Computed values

crystal; symmetry; case; functional; remark; result; expt.
Ru₄Ir₄Ni; I4/mmm; -; PBEsol; -; volume 13 A^3/atom; -
YVO4; I41/amd; -; r2SCAN; -; "calculated largest energy gap near the Fermi level 3.338 eV; calculated HOMO-LUMO energy gap ΔE_HL 3.338 eV"; optical gap = 4.0 eV (approximate absorption edge)
CuBiSe₂; Pnma; -; PBEsol; -; "calculated largest energy gap near the Fermi level 0.254 eV; calculated HOMO-LUMO energy gap ΔE_HL 0.254 eV"; -
Mg₂NiGa₃; -; (010) thin film, ca. 8 Å thick, in the ordered crystal's own setting; PBEsol; -; "a-axis length 5.403 angstrom; unit-cell parameter b 8.270 angstrom; mean distance to the closest neighbouring atom 2.587 angstrom; geometric thickness (center to center of the outermost atoms) 7.322 angstrom"; -
Hf₃Au₅ (110) surface; P4/mmm; film thickness 9.9 Å; PBEsol; -; calculated energy band gap 0.0 eV; -
Mg3Y3CuZnGa; P3; neutral Mg vacancy, 27-atom cell; r2SCAN+D3(BJ); -; average DOS within approximately ±0.4 eV of the Fermi level 0.719 states/eV per atom; -
cubic BaFeO3; Pm-3m; Cl substituting for O, 1 in 24; PBEsol+DMFT; -; "largest local d moment surviving at long times in the paramagnet 4.333 Bohr magnetons; maximum equal-time d-shell moment 4.410 Bohr magnetons"; -
ZrMoS2Te2; Cm; sheet, 2 layers; r2SCAN+D3(BJ); doubtful; vacuum work function 5.8 eV; -